Simulation summary

r2SCAN predicts that La<sub>4</sub>Ir [#141] (remark: metallic, and in good metals electrons carry most of the heat) has a Pugh ratio (K/G) of 2.21, a speed of sound (longitudinal) of 2.85 km s⁻¹, a transverse sound velocity of 1.52 km s⁻¹, a mean sound speed of 1.69 km s⁻¹, a Debye temp. of 154 K and a minimum lattice thermal conductivity κ<sub>min</sub> of 0.30 W/m-K.
r2SCAN predicts that Ti<sub>6</sub>SiAs<sub>2</sub> [#189] has an electronic DOS at the Fermi energy of 0.31 per eV per atom.
r2SCAN predicts that IrIn5 [I4/mcm] has a real part of the dielectric function at 633 nm of 11 and an imaginary part of the dielectric function at 633 nm of 39.
r²SCAN+U gives YFeF<sub>5</sub> [#15] a number of 4d electrons per yttrium atom in filled states of 0.9, a VBM-referenced center of mass of the occupied Y 4d partial DOS of -5.77 eV, a number of 3d electrons per iron atom in filled states of 6.1, a VBM-referenced center of mass of the occupied Fe 3d partial DOS of -3.18 eV, a number of 2p electrons per fluorine atom in filled states of 5.6 and a VBM-referenced center of mass of the occupied F 2p partial DOS of -5.18 eV.
r2SCAN predicts that Y3InAl [Cmcm] has an electric field gradient (EFG) V<sub>zz</sub> at indium nuclei of -10.2 ×10²¹ V/m², a η<sub>Q</sub>(In) of 0.01, an absolute value of eQV_zz/h at the indium nucleus of 190 MHz, an In NQR frequency ν<sub>NQR</sub> (highest line) of 31.6 MHz, an electric field gradient (EFG) V<sub>zz</sub> at aluminum nuclei of -2.19 ×10²¹ V/m² and a η<sub>Q</sub>(Al) of 0.01.
r2SCAN gives LaAu<sub>5</sub>S<sub>4</sub> [#2] a theoretical VBM–CBM gap of 1.16 eV.
r²SCAN+rVV10 shifted to the HSE06 gap gives RbTlTeSe<sub>4</sub> [#8] a static index of refraction (electronic only) of 3.14, an ε<sub>∞</sub> of 9.89, an optical constant n at 589 nm of 3.73, a long-wavelength Δn of 0.361, a birefringence value (Δn) at λ = 589 nm of 1.296 and a direct absorption edge (α = 1 μm⁻¹) of 1.56 eV.
r2SCAN predicts that Y5Pd2 [C2/c] has an electric field gradient (EFG) V<sub>zz</sub> at palladium nuclei of 11.2 ×10²¹ V/m², a η<sub>Q</sub>(Pd) of 0.83, an absolute value of eQV_zz/h at the palladium nucleus of 178 MHz and a Pd NQR frequency ν<sub>NQR</sub> (highest line) of 48.4 MHz.
r2SCAN gives Zr<sub>2</sub>TiPd [#123] a lightness in the CIE L*a*b* color space of 81, a CIELAB a* of -1, a CIELAB yellow-blue coordinate b* of 10 and a CIELAB chroma C* of 11.
r²SCAN+U gives AlCrO<sub>3</sub> [#148] a pressure coefficient of the band gap dE_g/dP of 10.0 meV/GPa, a theoretical band gap volume deformation potential of -2.45 eV, a theoretical slope of the minimum direct gap vs. ln(V/V<sub>0</sub>) of -2.55 eV, a d ln M/d ln V of 0.24 and a bulk modulus of elasticity of 245 GPa.
r²SCAN+rVV10 gives Sb-121 Moessbauer spectrometry of Sn<sub>2</sub>SbAs [#160] a Sb isomer shift relative to InSb of -1.66 mm/s, an e²qQ for Sb of 0.56 mm/s, an electric field gradient (EFG) V<sub>zz</sub> at antimony nuclei of -1.29 ×10²¹ V/m² and a η<sub>Q</sub>(Sb) of 0.00.
r2SCAN gives CaZn<sub>2</sub>(O<sub>2</sub>)(PO<sub>4</sub>)<sub>2</sub> [#60] a Bader volume averaged over Ca sites of 12.7 Å³, a Bader volume averaged over Zn sites of 10.7 Å³, a Bader volume averaged over P sites of 2.8 Å³ and a Bader volume averaged over O sites of 16.3 Å³.
r²SCAN+U predicts that FeRuO4 [P21/c] has a modulus of rigidity (G) of 97.1 GPa, an elastic modulus of 253 GPa, a negative ratio of transverse to axial strain of 0.30, a theoretical density of 5.81 g/cm^3, a bulk modulus of elasticity of 210 GPa and a universal elastic anisotropy index of 2.0.
r2SCAN predicts that V2RuIr [Cmcm] has a magnetic moment of 0.00 Bohr magnetons per atom.
r2SCAN predicts that Cs6Au4H [P4/mnc] has a formation energy per atom of -0.31 eV atom⁻¹.
r2SCAN predicts that GdYbRh<sub>2</sub>B<sub>2</sub>N<sub>2</sub> [#99] has a resistivity × MFP, worst axis of 35.0 ×10⁻¹⁶ Ω m².